Computed values

KSr2BiF8 (space group I4/mmm) was studied in r2SCAN, Reuss's bound at 300 K, where its r2SCAN Reuss-averaged bulk modulus at 300 K equals 62.9 GPa.
Cu2BeSnS4 (space group I-42m) was studied in r2SCAN, Reuss's bound at 300 K, where its r2SCAN Reuss-averaged bulk modulus at 300 K equals 78.7 GPa.
Within r2SCAN+rVV10, Reuss's bound at 300 K, Ti2InN (space group P63/mmc) is found to have a r2SCAN Reuss-averaged bulk modulus at 300 K of 146.8 GPa.
the samarium magnesium silicide SmMg₂Si₂ (space group P4/mmm) was studied in r2SCAN, Reuss's bound at 300 K, where its r2SCAN Reuss-averaged bulk modulus at 300 K equals 69.7 GPa.